Calculated properties

Compound  Symmetry  Case  Functional  DD-RSH-CAM donor ionization energy [eV]  Acceptor charge transition level (CTL) of the defect above E<sub>V</sub> in DD-RSH-CAM [eV]  Distance of the deepest charge transition level from the closer band edge, calculated with DD-RSH-CAM [eV]
dimorphite (tetraarsenic trisulfide)  -  interstitial Mg atom (Mg<sub>i</sub>)  the study of a defect in DD-RSH-CAM (with r²SCAN+rVV10's lattice and size correction)  1.96  2.85  1.47
ordered GaAs<sub>0.875</sub>P<sub>0.125</sub>  F-43m, no. 216  interstitial P (P<sub>i</sub>)  the study of a defect in DD-RSH-CAM (with r²SCAN's lattice and size correction)  1.27  0.81  0.81